Simulation summary

Q: What does HSE06 hybrid DFT give for N hopping between interstitial positions in gallium phosphide (zinc-blende, neutral, unpaired electrons: 1)?
A: The 3D migration barrier is 1.46 eV.

Q: What does r2SCAN meta-GGA give for the Ag2InBSe4(101) surface (#82) (terminated by Se over B, Se and In, from the bulk band edges)?
A: The valence band maximum below the vacuum level is 5.73 eV.

Q: What does HSE06 hybrid DFT give for a F substitutional on S next to a W substitutional on Mo in 2H-molybdenum disulfide (#194)?
A: The μ_spin(q = +1) is 0 μ_B, the μ_spin(q = 0) is 1 μ_B and the μ_spin(q = -1) is 0 μ_B.

Task: estimate the r²SCAN with HSE06 band edges result for a Pb substitutional on Bi in monoclinic Ba2BiTaO6 (in the growth that favours it most) (remark: The perfect crystal gains by a distortion that a defect or a carrier set off in another calculation, so it is probably unstable at 0 K, and these numbers are for the undistorted form).
Answer: defect formation energy with EF halfway between the VBM and CBM -0.41 eV

Q: What does r²SCAN+rVV10 with HSE06 band edges give for interstitial H in AgMg2AlTe4 (I-42m) (in the growth that favours it most)?
A: The formation energy at the VBM for charge state +1 is 0.75 eV and the formation energy at the VBM for charge state -1 is 3.03 eV.

Q: What does r²SCAN with HSE06 band edges give for a vacancy on the La sublattice in La3Mo4O16F (#2) (site 2i at 0.11 0.16 0.24, in the growth that favours it most)?
A: The formation energy at the VBM for charge state +2 is 1.82 eV, the formation energy at the VBM for charge state +1 is 2.98 eV, the formation energy at the VBM for charge state 0 is 5.19 eV, the formation energy at the VBM for charge state -1 is 7.19 eV and the formation energy at the VBM for charge state -3 is 11.08 eV.

Task: estimate the HSE06 hybrid DFT result for an Al substitutional on Si next to a B substitutional on C in 3C-silicon carbide (#216) (remark: shallow levels aren't counted).
Answer: maximum stable defect charge q 0 e and lowest stable net charge -2 e

Q: What does r2SCAN meta-GGA give for the (110) surface of PuRh2 (Fd-3m) (ending in half a plane of Rh over PuRh, Rh, PuRh, Rh, PuRh, Rh and PuRh)?
A: The mean tensile surface stress (τ11 + τ22)/2 is 1.1 N/m.

Task: estimate the r2SCAN meta-GGA result for the (010) surface of TiGeSi (Fdd2) (ending in TiGeSi over TiGeSi).
Answer: surface energy γ 1.85 J m-2

Q: What does r²SCAN with HSE06 band edges give for a Zr substitutional on Sc in Sr2ScTaO6 (#14) (in the growth that favours it most) (remark: further charges may be stable)?
A: The formation energy at the VBM for charge state +1 is -4.38 eV.

Task: estimate the r²SCAN with HSE06 band edges result for a Li substitutional on Be in Cu2BeSiSe4 (#121) (in the growth that favours it most).
Answer: defect formation energy with EF halfway between the VBM and CBM -0.39 eV

Task: estimate the r²SCAN with HSE06 band edges result for a vacancy on the Zn sublattice in spinel zinc indate.
Answer: emission FWHM at 300 K for electron capture in charge state -1 0.54 eV

Q: What does r²SCAN with HSE06 band edges give for a Tm substitutional on Sr in SrCu2O2 (#141) (in the growth that favours it most)?
A: The formation energy at the VBM for charge state +1 is 0.11 eV and the formation energy at the VBM for charge state -1 is 6.20 eV.

Task: estimate the r²SCAN on a learned potential's paths result for Ga migration by the interstitial mechanism in Sr2Ga3Si (Fmmm) (path: the easiest that leads in all three directions).
Answer: activation energy for migration in all three dimensions 1.04 eV

Task: estimate the r2SCAN meta-GGA result for the gamma-Ba4Ta2O9(0001) surface (#176) (terminated by a half-occupied layer of Ba over 3 O, from the bulk band edges).
Answer: valence band maximum below the vacuum level 3.58 eV

Task: estimate the r²SCAN with HSE06 band edges result for a Pb-on-Zr antisite defect in PZT 80/20 (#8) (site 2a at 0.45 0 0.11).
Answer: E_ZPL (electron capture, initial charge -1) 2.16 eV, lattice reorganization energy λ (e⁻ capture, initial q = -1) 1.12 eV, mean energy of the phonons coupled to electron capture by a center of charge -1 61 meV, classical energy barrier to non-radiative electron capture by the defect in charge state -1 0.24 eV, peak emission energy Eem for electron capture at charge -1 (if radiative) 1.04 eV and emission FWHM at 300 K for electron capture in charge state -1 0.68 eV

Q: What does r²SCAN with HSE06 band edges give for a vacancy on the P sublattice in MgBeSn2P4 (#82) (in the growth that favours it most)?
A: The defect formation energy with EF halfway between the VBM and CBM is 1.56 eV.

Q: What does HSE06 hybrid DFT give for the (011) surface of Pb2HgCrO6 (P-1) (ending in Pb (out of PbO) over O (out of PbO) and Hg, from the bulk band edges)?
A: The valence band maximum below the vacuum level is 5.69 eV.

Task: estimate the CCSD(T) embedded in RPA+ result for F migration by the interstitial mechanism in AlAs (zinc-blende, charge -1) (remark: not checked against measurements).
Answer: 3D migration barrier 1.38 eV

Task: estimate the r2SCAN meta-GGA result for a dilute solid solution of copper in BaNb4O6 (#123) (remark: it replaces Nb).
Answer: solution energy at the solubility limit 2.63 eV and ΔV -3.8 Å³ per solute atom

Q: What does r2SCAN meta-GGA give for a Si substitutional on Y next to a vacancy on the O sublattice in cubic yttrium oxide?
A: The metastable ε(+/0) − Ev is 3.85 eV, the metastable ε(0/−) − Ev is 3.74 eV, the metastable ε(−/2−) − Ev is 4.47 eV and the metastable ε(2−/3−) − Ev is 4.26 eV.

Task: estimate the r²SCAN+rVV10 result for TlCaVO4 (#11).
Answer: energy cost of exfoliation per unit area (ΔE_exf) 19.5 meV Å⁻², energy per atom required to isolate a layer from the bulk 47 meV atom⁻¹ and single-layer ionization energy (IE) 6.51 eV

Q: What does r²SCAN+rVV10 give for the (10-1) surface of Bi4Sb3Te (Pm) (ending in BiSb2 over Bi)?
A: The work function φ is 4.12 eV.

Task: estimate the r²SCAN+rVV10 result for KPuBr4 (C2/m).
Answer: enthalpy of formation -1.92 eV per atom

Task: estimate the HSE06 hybrid DFT result for a Sb substitutional on Si next to a vacancy on the Ge sublattice in zinc-blende SiGe (an ordered alloy) (remark: Sb_Si–v_Ge(-1) can rearrange into a lower defect; Sb_Si–v_Ge can rearrange into a lower defect).
Answer: μ_spin(q = -1) 0 μ_B

Q: What does r²SCAN with HSE06 band edges give for Ge vacancy in Mg2GeSiN4 (Pmn21)?
A: The ε(−/2−) − Ev is 2.39 eV, the Ec − ε(−/2−) is 1.58 eV, the ε(3−/4−) − Ev is 3.54 eV and the Ec − ε(3−/4−) is 0.43 eV.

Task: estimate the r²SCAN with HSE06 band edges result for Mg on Zn's site in smithsonite (ZnCO3) (R-3c) (in the growth that favours it most).
Answer: defect formation energy with EF halfway between the VBM and CBM -0.09 eV

Q: What does r2SCAN meta-GGA give for the Na2Zn2O3(010) surface (#14) (terminated by Na over Zn, from the bulk band edges)?
A: The valence band maximum below the vacuum level is 3.98 eV.

Task: estimate the r2SCAN meta-GGA result for Hf diffusion via vacancies in hafnium oxide (polar orthorhombic, -4 charge state) (remark: In 96 sites r2SCAN's value is 4.78 eV, so it may not be converged with the cell's size; not checked against measurements).
Answer: migration barrier for the second-shortest hop (3.47 Å) 4.55 eV

Task: estimate the r²SCAN+U result for a random solid solution of Ni0.5Fe1.5GeO4 (#227).
Answer: average sphere-integrated spin moment magnitude per Fe atom 3.47 μ_B, average sphere-integrated spin moment magnitude per Ni atom 1.71 μ_B and average sphere-integrated spin moment magnitude per O atom 0.06 μ_B

Q: What does r²SCAN+rVV10 give for the cesium hexachlorogermanate(110) surface (#225) (terminated by 2 Cl over Cs2GeCl2)?
A: The outward relaxation of surface Cl atoms relative to the slab center is -0.04 Å.

Task: estimate the r2SCAN meta-GGA result for 6H-perovskite Ba3YRu2O9.
Answer: E_hull 0.0 meV atom⁻¹, cohesive energy per atom 5.75 eV per atom and ρ 6.43 g/cm^3